First-principles data

* amorphous In-Zn oxide (In:Zn = 5:1), O atom (bonded to 3 In and 1 Zn; 2.65 Å from the defect) at an O vacancy holding two H (charge +2; as one H on metal and a hydroxyl; the missing O was bonded to 2 In and 1 Zn; nearest metals Zn at 1.9 Å, In at 2.3 Å, In at 2.5 Å, Zn at 2.7 Å and In at 3.4 Å): LAK on r2SCAN geometries (remark: such values missed their lab check; a learned potential made the glass) C_Q(¹⁷O) 2.08 MHz
* wurtzite aluminum nitride in P63mc, Mg-Mg pair (Mg_Al–Mg_Al), charge +1, spin 3/2, about C1 symmetry, nucleus: N with 3 Al at 1.86 to 1.89 Å and 1 Mg at 2.01 Å, 3.18 Å from the atom with the most spin: r2SCAN on HSE06 geometries quadrupolar coupling constant CQ for nitrogen-14 1.31 MHz, local spin population from Voronoi analysis 0.217 electrons
* inward migration of N at the NbSi2(10-12) surface with Si termination, N at 1.0 at./nm², from its strongest binding site on the surface to its strongest within 2.15 Å below it: rev-vdW-DF2 (remark: not checked against measurements) overall activation energy (no ZPE) 1.88 eV, zero-point vibrational energy (ZPVE) correction to the barrier height -0.03 eV, pre-exponential factor at 300 °C 8.3e+12 s⁻¹
* the reaction MoO2I2* + H* → MoO2I* + HI* on Mo(111): RPBE//rev-vdW-DF2 (remark: a bond is so stretched that an adsorbate may be little more than its pieces; no saddle, and the path may rise further; the top lies below the separated reactants or products) activation energy along the proposed path, from separately adsorbed reactants 2.19 eV
* amorphous In-Ga-Zn oxide (In:Ga:Zn = 5:1:3), O atom (neighbours Zn at 1.89 Å (which has 4 O), Zn at 2.01 Å (4 O), Zn at 2.02 Å (4 O), In at 2.31 Å (5 O); 3.3 Å from the defect) at an O vacancy (charge +2; the missing O was bonded to 2 In and 2 Zn; nearest metals In at 2.1 Å, Zn at 2.4 Å, In at 2.5 Å, Zn at 2.7 Å and Zn at 2.9 Å): HSE06 ΔSCF on r2SCAN geometries (remark: not checked against measurements; a learned potential made the glass; includes a lasting rearrangement of the glass; without the cell's charged background, about 0.2 eV higher per unit of positive charge) O 1s core-level binding energy shift relative to the O average in the defect-free film -0.28 eV
* amorphous oxide with a metal composition of In:Ga:Zn = 3:2:1, H atom (neighbours In at 1.87 Å (which has 5 O), In at 1.97 Å (5 O); nearest O at 2.55 and 2.71 Å) at an O vacancy holding one H (charge +1; as H on metal; the missing O was bonded to 2 In and 1 Ga; nearest metals In at 1.9 Å, In at 2.1 Å, Ga at 2.7 Å, Ga at 3.1 Å and Ga at 3.4 Å): DFT (r2SCAN) (remark: such values missed their lab check, which had only other elements; a learned potential made the glass) ²H NMR quadrupolar coupling parameter C_Q 0.060 MHz, electric field gradient asymmetry parameter 0.18
* alpha-aluminum oxide, Si-Ca pair (Si_Al–Ca_Al), charge -2, atom: Si with 3 O at 1.67 to 1.74 Å, part of the defect: DFT (r2SCAN) ground-state Bader charge of Si 1.75 e
* amorphous In-Ga oxide (In:Ga = 1:1), O atom (bonded to 3 In; 3.09 Å from the defect) at interstitial H (charge -1; as a hydroxyl; nearest metals Ga at 2.4 Å, Ga at 2.6 Å, Ga at 2.6 Å, In at 2.7 Å and In at 3.4 Å): HSE06 on r2SCAN geometries (remark: such values missed their lab check; a learned potential made the glass; metals trap two of the electrons, and in HSE06 such forms are almost never as stable as charge +1) C_Q(¹⁷O) 4.38 MHz
* indium gallium oxide (amorphous, 1 In per 5 Ga), O atom (bonded to 3 Ga; 2.84 Å from the defect) at an O vacancy with two H 4.2 and 7.2 Å away (charge +2; as one H on metal and a hydroxyl; the missing O was bonded to 3 Ga; the metals nearest to the vacant site are Ga at 1.9 Å, Ga at 2.2 Å, Ga at 2.3 Å, Ga at 3.0 Å and Ga at 3.0 Å): DFT (r2SCAN) (remark: such values missed their lab check; a learned potential made the glass) C_Q(¹⁷O) 5.56 MHz, electric field gradient asymmetry parameter 0.47
* beta-gallium(III) oxide, vacancy-Li pair (Va_O–Li_Ga), charge -2, on the O site with 3 Ga at 1.84 to 1.94 Å and the Ga site with 6 O at 1.94 to 2.07 Å, atom: O with 2 Ga at 1.79 to 1.87 Å and 1 Li at 1.96 Å, 2.0 Å from the defect: r2SCAN ΔSCF (remark: such values missed their lab check) O 1s BE shift referenced to the same crystallographic site in the pristine host -1.53 eV, ΔEB(O 1s) relative to the perfect-crystal O site average -1.76 eV, initial-state term of ΔEB(O 1s) (defective minus perfect crystal, same site) -1.57 eV, core-hole screening component of the oxygen 1s XPS chemical shift vs. the same crystallographic site in the defect-free crystal 0.04 eV
* interphase-boundary diffusion of W along coincidence-matched Mo(110)/Ti-terminated TiN(111), 14:13 supercell match, relative rotation 0.8°, with the strain (0.2% and -2.7%) applied to TiN: DFT-PBEsol (remark: the same calculation in r2SCAN missed its lab check; an idealized interface) Q ∥ [-111] (incl. any defect formation) 4.26 eV, Q ∥ [1-12] (incl. any defect formation) 4.26 eV, activation energy difference relative to bulk diffusion, along the easiest direction -0.21 eV, activation energy of the triple product sδD_gb minus that of bulk diffusion (easiest direction) -0.20 eV
* cubic boron arsenide in F-43m, vacancy-Be pair (Va_As–Be_B), minimum-energy configuration at every charge state: hybrid DFT (HSE06) (remark: not checked against measurements) formation energy relative to the unstrained crystal at -1.5% hydrostatic volume strain, defect charge 0 -45 meV, formation energy relative to the unstrained crystal at +1.5% hydrostatic volume strain, defect charge 0 21 meV, formation energy relative to the unstrained crystal at -2% biaxial strain in the (001) plane, most stable orientation, defect charge 0 -162 meV, formation energy relative to the unstrained crystal at +2% biaxial strain in the (001) plane, most stable orientation, defect charge 0 -17 meV, ΔE_form (-1% strain, uniaxial stress ∥ [110], q = 0, most stable orientation) -53 meV, ΔE_form (+1% strain, uniaxial stress ∥ [110], q = 0, most stable orientation) -20 meV
* single Co adatom on Al(111) with both in-plane lattice constants reduced by 3%: DFT-PBEsol (remark: the same calculation in r2SCAN+rVV10 missed its lab check on metal adatoms; the adatom is metastable, as it's lower once it enters or rearranges the surface; functionals disagree on its spin) ΔE_ads from the free atom (negative = exothermic) -4.197 eV
* Mo2C in Pbcn, Nb migration by the vacancy mechanism, on Mo's site, paired with a vacancy of Mo, axes a < c < b: optB86b-vdW on r2SCAN geometries (remark: not checked against measurements) solute–vacancy binding enthalpy at 0 K (positive when the pair is bound) 0.02 eV
* osmium monosilicide (OsSi) in Pm-3m, free-standing (110) slab, 1.87 nm thick,, 9 atomic layers thick, [1-10] transport direction, T = 300 K: DFT (r2SCAN) (remark: not checked against measurements) G_ball/W 10.9 G₀/nm, ballistic Landauer conductance per cross-sectional area G/A 0.449 ×10¹⁵ S/m², area-normalized ballistic conductance relative to bulk 0.983, fraction of bulk conductivity at the same constant scattering time 0.618
* Si dangling bond (backed by two C and one N) with added OH near the interface of nitrided SiO2 on 4H-SiC(11-20), d = 0.7 Å into 4H-SiC from interface 2: DFT (r2SCAN) (remark: one site in one model; its depth differs with its charge; this method missed its lab check) equilibrium O-H bond length, charge state 0 0.967 Å, harmonic O-H stretch frequency at charge 0 3680 cm^-1, fundamental O-H stretch frequency (anharmonic), charge state 0 3463 cm^-1, harmonic O–D stretching frequency, charge state 0 2679 cm^-1, anharmonic ν(O-D), q = 0 2564 cm^-1
* interstitial hydrogen close to the interface between Al2O3 and Al0.25Ga0.75N(0001), 5.0 Å into the Al0.25Ga0.75N from interface 2, the N face, (000-1), of Al0.25Ga0.75N against Al2O3, bonded to 1 N at charge +1, bonded to 1 Al + 2 Ga at charge -1: DFT (r2SCAN) (remark: one site in one model; shallow levels aren't counted) most stable defect charge state with the Fermi energy at the valence-band maximum of Al0.25Ga0.75N 1 e, stable charge q at the Al0.25Ga0.75N conduction-band edge Fermi level position -1 e
* Al3Ir in P63/mmc: PBEsol + non-self-consistent spin-orbit coupling on rescaled r2SCAN geometries (remark: not checked against measurements) area-normalized bulk ballistic conductance G_bal/A along [0001] at room temperature 0.379 ×10¹⁵ S/m²
* gas-phase reaction NiCl2 + CH3SH → Ni(CH3S)Cl + HCl: collision-limit rate theory on ωB97M-V//ωB97X-D3(BJ) (remark: this method missed its lab check on rates; no saddle was found, and the real rate may be far lower) log10 of an upper limit on the reaction probability per collision at 100 °C in the high-pressure limit -4.7, log10 of an upper limit on the reaction probability per collision at 200 °C in the high-pressure limit -3.7, log10 of an upper limit on the reaction probability per collision at 300 °C in the high-pressure limit -3.0, log10 of an upper limit on the reaction probability per collision at 400 °C in the high-pressure limit -2.5
* single Cd atom on a suspended 1T-PtSe2 monolayer containing a single Pt vacancy: rev-vdW-DF2 on r2SCAN+rVV10 geometries (remark: the same calculation in r2SCAN+rVV10 missed its lab check; may not be converged) energy of the transition state for crossing the sheet, with the free atom as zero 0.13 eV, ETS for penetration vs. adatom on the pristine sheet 0.21 eV
* InP (110) surface, no adsorbates, etch step SF6(g) → 2 F (each on 1 In) + SF4 (near the surface, with no covalent bond to it) (SF6 breaking its S-F bond), A = 1.47 nm² per surface cell: r2SCAN+rVV10 (remark: not checked against measurements; its electronic state is in doubt) E(product) − E(separated reactants) -0.83 eV
* gaseous Sb(NCO)3, name: tris(isocyanato)antimony: ωB97X-D3(BJ) distance from central Sb to ligand N 2.010 Å, θ_min(N–Sb–N) 94 deg, largest ∠N–Sb–N 96 deg
* bixbyite Dy2O3, Pt at the Dy position, 24d Wyckoff site with 6 oxygen neighbors, average site–O distance 2.28 Å: hybrid DFT (HSE06) (remark: spin-orbit coupling matters here, and is left out; less sure for a partly filled d or f shell; the host's gap may be too narrow) ε(+1/+2) − Ev 0.98 eV, Ec − ε(+1/+2) 4.48 eV, ε(−1/+1) − Ev 2.64 eV, Ec − ε(−1/+1) 2.83 eV, ε(−3/−1) − Ev 3.90 eV, Ec − ε(−3/−1) 1.56 eV
* Ga dangling bond back-bonded to three N atoms near the interface of Si3N4 on the polar faces of GaN, 0.6 Å into the GaN from interface 1, the Ga face, (0001), of GaN against Si3N4, total charge 0, reaction: Ga• + HF → Ga-F + H: DFT (r2SCAN) (remark: one path at one site in one model; an end point may not be fully relaxed; not checked against measurements) ΔE_rxn (separated reactants → separated products) 0.21 eV
* tetragonal STO in I4/mcm, substitutional Mn on the Ti site (Mn_Ti), charge 0, spin 3/2, about C1 symmetry, nucleus: O with 1 Ti at 1.92 Å, 1 Mn at 1.95 Å and 2 Sr at 2.66 to 2.69 Å, 1.95 Å from the atom with the most spin: r2SCAN on HSE06 geometries (remark: some of the distortion may be the host's own; its structure isn't quite that of the measured centre; in a test radical the isotropic part was over 25% off the all-electron value) isotropic ¹⁷O hyperfine constant A_iso -0.79 MHz, ¹⁷O anisotropic hfi parameter (A∥ − a)/2 1.63 MHz
* beta-silicon nitride, vacancy-P pair (Va_N–P_Si), on N bonded to 3 Si at 1.74 Å on average, magnetization 0 μB per cell at charge +2 and 1 μB per cell at charge +1: DFT (r2SCAN) (remark: one charge is never the lowest (negative U); such values missed their lab check) reorganisation energy λ for q = +2, starting at the q = +1 equilibrium geometry 1.65 eV, reorganisation energy λ for q = +1, starting at the q = +2 equilibrium geometry 1.07 eV
* IrF6* dissociation to IrF5* + F* on B/Ir(111) with 21.3 B atoms/nm², lateral cell area: 1.03 nm²: harmonic transition-state theory on optB88-vdW//rev-vdW-DF2 (remark: the same calculation in rev-vdW-DF2 missed its lab check on clean surfaces' barriers; the surface itself rearranges; an adsorbed state may be short-lived; the search may have missed a lower arrangement of the layer; may be too fast, as any rise to the separated fragments isn't counted) log10 of the forward rate constant in s⁻¹ at 200 °C 11.9, log10 of the forward rate constant in s⁻¹ at 300 °C 12.0, log10 of the forward rate constant in s⁻¹ at 400 °C 12.1
* α-cristobalite SiO2(101) with a single-silanol density of 4.9 nm⁻², band of the Mo-O stretch of O bonded to Mo and Si (mixed with the Si-O stretch of O bonded to Mo and Si; one mode per cell) at the reacting site before the step O-MoCl4* + SiH4 → O-MoHCl3* + SiH3Cl (earlier: MoCl5 binds at O-H and loses Cl as HCl), A_cell = 1.6 nm²: DFT-PBEsol average bond length for the stretching mode 1.792 Å
* the aqueous cleavage of the Ge-O bond of Ge(OH)3-OGe(OH)3 (a cluster model of GeO2) by OH⁻, 1 further explicit water, etchant at 1 mol/L, associative path: ωB97M-V/C-PCM//B3LYP-D4 (remark: this method missed its lab check; the change with temperature is unreliable; with so few waters the barrier may be far off) log10 of the reaction rate per bond in 1/s from the Eyring equation at 80 °C with 1 M etchant 7.1
* gallium zinc oxide (amorphous, 5 Ga per 1 Zn), O atom (bonded to 2 Ga and 1 Zn; 2.53 Å from the defect) at interstitial H (charge -1; as H on metal; nearest metals Zn at 1.7 Å, Ga at 1.7 Å, Ga at 2.6 Å, Ga at 2.6 Å and Ga at 3.3 Å): DFT (r2SCAN) (remark: such values missed their lab check; a learned potential made the glass; usually not the lowest form at this charge) C_Q(¹⁷O) 5.02 MHz, electric field gradient asymmetry parameter 0.76
* two-layer stack of CdI2-type ZnCl2 atop PtS2 in antiparallel AbC BaC order, stacking order: bottom → top, anions: uppercase, in-plane lattices: strained to match: HSE06-D3(BJ) on r2SCAN+rVV10 geometries (remark: not checked against measurements) potential step (top vacuum minus bottom vacuum) 99.9 mV
* gallium zinc oxide (amorphous, 1 Ga per 2 Zn), O atom (bonded to 1 Ga and 3 Zn; 3.29 Å from the defect) at an O vacancy (charge 0; the missing O was bonded to 1 Ga and 3 Zn; nearest metals Zn at 1.4 Å, Ga at 1.7 Å, Zn at 2.5 Å, Zn at 2.7 Å and Zn at 2.8 Å): HSE06 on r2SCAN geometries (remark: such values missed their lab check; a learned potential made the glass; the sign means little, as η is near 1) C_Q(¹⁷O) -2.49 MHz